DFT results

Formula, System, Functional, Remark, Result
clean Pt(111) single-crystal surface, "ordered monolayer of the phosphonic acid C11H25O3P (R-PO(OH)2 → RPO3H* + ½ H2, R = undecyl)", BEEF-vdW on rev-vdW-DF2 geometries, "this kind of calculation missed its lab check; at one density or more, includes a rearrangement of the surface", "molecular areal density of lowest energy per molecule (candidates 3.75, 4.28 and 5) 4.28 molecules/nm²"
bare RuAl(110), "ordered monolayer of the sulfonic acid C18H38O3S (R-SO3H → RSO3* + ½ H2, R = octadecyl)", optB88-vdW on rev-vdW-DF2 geometries, this kind of calculation missed its lab check; r2SCAN+rVV10's magnetism here may be an artefact, "optimal packing density in terms of energy per molecule, comparing 3.19 and 3.99 3.99 molecules/nm²"
clean Ag(111) single-crystal surface, "ordered monolayer of the phosphonic acid C6H7O3P (R-PO(OH)2 → RPO3H* + ½ H2, R = phenyl)", optB88-vdW on rev-vdW-DF2 geometries, this kind of calculation missed its lab check, "molecular areal density of lowest energy per molecule (candidates 3.47, 3.97 and 4.63) 4.63 molecules/nm²"
clean Ti(0001) single-crystal surface, "ordered monolayer of the carboxylic acid C13H26O2 (R-COOH → RCOO* + ½ H2, R = dodecyl)", r2SCAN+rVV10 on rev-vdW-DF2 geometries, "this kind of calculation missed its lab check; r2SCAN+rVV10's magnetism here may be an artefact; at one density or more, a carboxylate has bent over, and binds through its carbon too; at one density or more, without spin, though the layer may be magnetic", "molecular areal density of lowest energy per molecule (candidates 3.85, 4.49 and 5.39) 4.49 molecules/nm²"
clean Re(0001) single-crystal surface, "ordered monolayer of the amine C12H27N (R-NH2 → RNH2*, R = dodecyl)", BEEF-vdW on rev-vdW-DF2 geometries, this kind of calculation missed its lab check, "molecular areal density of lowest energy per molecule (candidates 3.81, 4.36 and 5.08) 3.81 molecules/nm²"
clean Nb(110) single-crystal surface, "ordered monolayer of the phosphonic acid C8H19O3P (R-PO(OH)2 → RPO3H* + ½ H2, R = octyl)", optB88-vdW on rev-vdW-DF2 geometries, this kind of calculation missed its lab check, "molecular areal density of lowest energy per molecule (candidates 3.72, 4.34 and 5.21) 3.72 molecules/nm²"
unfunctionalized GaN(10-10), "ordered monolayer of the thiol C6H5F9S (R-SH → RS* + H*, R = 1H,1H,2H,2H-perfluorohexyl, H* on a surface anion)", r2SCAN+rVV10 on rev-vdW-DF2 geometries, this kind of calculation missed its lab check, "molecular areal density of lowest energy per molecule (candidates 2.03, 2.43 and 3.04) 2.03 molecules/nm²"
bare hexagonal La2O3(0001), "ordered monolayer of the alcohol C10H5F17O (R-OH → RO* + H*, R = 1H,1H,2H,2H-perfluorodecyl, H* on a surface anion)", rev-vdW-DF2, "this kind of calculation missed its lab check; at one density or more, includes a rearrangement of the surface", "molecular areal density of lowest energy per molecule (candidates 2.49, 2.99 and 3.74) 2.99 molecules/nm²"